Simulation summary

## Co5NiCu4 [P3m1]
HSE06 hybrid DFT results
remark: doubtful
formation energy from the elements: 0.0 eV atom⁻¹

## GaNiPdHf [F4̄3m, cubic]
GGA-PBEsol results
formation energy from the elements: -0.6 eV atom⁻¹

## NbRh [P4/mmm]
HSE06 hybrid DFT results
remark: doubtful: it includes the strain energy of another functional's geometry
formation energy from the elements: -0.6 eV atom⁻¹

## Rb3Nb2S11 [C2/c]
HSE06 hybrid DFT results
remark: doubtful: it includes the strain energy of another functional's geometry
formation energy from the elements: -1.0 eV atom⁻¹